initially bare α-MoO3(010) slab carrying 5.4 adsorbed HF per nm², 1.29 nm² slab cell / r2SCAN+rVV10 (remark: a rebuilt layer, which a real surface needn't reach; the slab may be too thin) / shift of the vacuum level from the unmodified surface (against the potential deep in the slab) -0.80 eV
diamond cubic Si (Fd-3m), interstitial Sc, charge 0, spin 3/2, about Td symmetry, nucleus: Si with 4 Si at 2.35 to 2.36 Å, 8.06 Å from the atom with the most spin, mean of 24 alike / hybrid DFT (HSE06) (remark: the ground state is unsure; sensitive to the k-mesh; the isotropic part lacks core polarization) / isotropic ²⁹Si hyperfine coupling a -3.93 MHz / axial ²⁹Si hyperfine coupling b (A∥ = a + 2b) -0.07 MHz
clean TiN(100) surface, (1-ethyl-1,4-cyclohexadiene)(ethylbenzene)ruthenium adsorbed, in-plane cell area 1.16 nm² / transition-state theory on rev-vdW-DF2//r2SCAN+rVV10 (remark: not checked against measurements; a lower, reacted state exists; crowded by its periodic images) / Arrhenius activation energy of molecular desorption (250 °C) 0.94 eV / log10 of the rate constant of molecular desorption in s⁻¹ (150 °C) 7.0 / log10 of the rate constant of molecular desorption in s⁻¹ (250 °C) 9.2 / log10 of the rate constant of molecular desorption in s⁻¹ (350 °C) 10.6 / log10 of the rate constant of molecular desorption in s⁻¹ (450 °C) 11.6
underdense amorphous InGaZnO4 of density 4.75 g/cm³, Ga atom (bonded to 4 O; 3.80 Å from the defect) at an O vacancy (charge +2; the missing O was bonded to 1 In, 1 Ga and 1 Zn; nearest metals Zn at 2.0 Å, In at 2.3 Å, Ga at 2.9 Å, Zn at 3.2 Å and Ga at 3.3 Å) / LAK on r2SCAN geometries (remark: such values missed their lab check; a learned potential made the glass) / quadrupole coupling C_Q of ⁷¹Ga -15.4 MHz